Calculated properties

The reaction Zr* + 4 F* + 4 HI(g) → Zr vacancy + ZrI4(g) + 4 HF(g) at a top Zr atom (originally bonded to 6 F) on β-ZrF₄(1̄11) surface (1.80 nm² surface cell) was studied in HSE06-D3(BJ)//r2SCAN+rVV10 (remark: r2SCAN+rVV10 missed its lab check on which materials etch), where its overall reaction energy, normalized per atom removed equals 3.16 eV. the AlH(CH₃)/Al₃Sc(111) adsorption system (Al/Sc-terminated, precovered with 10.3 Sc atoms nm⁻²) (surface cell area 1.16 nm²) was studied in rev-vdW-DF2 (remark: an adsorbed state may be short-lived), where its q_Bader(ads) equals -1.55 e, its Δφ on adsorption equals -0.12 eV and its highest harmonic vibrational frequency of the adsorbate equals 3001 cm-1. A C atom (bonded to 2 H, C and I) of intact adsorbed EtI on clean W(110) (surface concentration Γ = 0.88 nm⁻²) was studied in RPBE ΔSCF on r2SCAN+rVV10 geometries (remark: not checked against measurements; at best metastable, as a reacted form is lower), where its core-level C 1s binding-energy shift (relative to C bonded to 2 H, C and I in gaseous EtI, after adding the adsorbate-free surface's work function) equals -2.86 eV. Within HSE06 + transition-state theory with a kT/h prefactor, the oxygen monovacancy in the near-interface region of nitrogen-incorporated SiO₂ on the 4H-SiC polar faces (0.4 Å into the amorphous SiO2 from interface 1, the Si face, (0001), of 4H-SiC against nitrided SiO2, total charge +1, reaction: Si-H-Si → Si-Si + H on a nearby anion) (remark: one path at one site in one model; not checked against measurements) is found to have a log10 of the forward rate constant (s⁻¹) from the ZPE-corrected barrier at 125 °C of -8.8, a log10 of the forward rate constant (s⁻¹) from the ZPE-corrected barrier at 400 °C of 0.3, a common logarithm of the zero-point-corrected back-reaction rate in s⁻¹ at 125 °C of -1.0 and a common logarithm of the zero-point-corrected back-reaction rate in s⁻¹ at 400 °C of 4.9. the reaction RuCp2* → Ru(cyclo[CCHCHCHCH])(Cp)* + H* on Ru(10-15) precovered with 11.8 H per nm² (surface cell area 1.69 nm²) was studied in optB88-vdW//rev-vdW-DF2 (remark: the same calculation in rev-vdW-DF2 missed its lab check on clean surfaces' barriers; it binds differently on the clean surface), where its transition-state energy relative to that on the clean surface, both referenced to the gas phase equals 1.70 eV. the gas-phase oxidative addition TaHCp2 + N2H4 → TaH(NH2)2Cp2 was studied in ωB97X-D3(BJ), where its entropy of the transition state of step 1 in the 2-step triplet path relative to the isolated reactants at 298 K and 1 bar equals -156.1 J/(mol K) and its zero-point contribution to the transition-state enthalpy relative to the separated reactants, triplet path, step 1 of 2 equals -0.1 kJ mol⁻¹. Within HSE, nitrogen on a lattice site paired with nitrogen on a lattice site in germanium (at the measured lattice, charge 0, D3d symmetry, local vibrational mode: the 2nd highest of 3, shared by the defect's N and N, 2-fold degenerate) (remark: the cell may be too small) is found to have a harmonic mode frequency ω (64-site supercell, Brillouin zone sampled at one point) of 600 cm-1. An O atom (neighbours Zn at 1.95 Å (which has 3 O), Zn at 1.98 Å (4 O), Zn at 2.10 Å (3 O), In at 2.22 Å (6 O), Zn at 2.41 Å (4 O); 2.23 Å from the defect) at an O vacancy with one H 3.7 Å away (charge -1; as H on metal; the missing O was bonded to 4 Zn; the metals nearest to the vacant site are Zn at 1.3 Å, Zn at 1.7 Å, Zn at 1.7 Å, Zn at 2.8 Å and In at 3.3 Å) in amorphous ternary oxide containing indium and zinc in a mole ratio of 1 to 3 was studied in LAK ΔSCF on r2SCAN geometries (remark: not checked against measurements; a learned potential made the glass; it may ionize in a larger cell; metals trap two of the electrons, and in HSE06 such forms are almost never as stable as charge +1; includes a lasting rearrangement of the glass; without the cell's charged background, about 0.2 eV higher per unit of positive charge), where its O 1s core-level binding energy shift relative to the O average in the defect-free film equals -0.64 eV.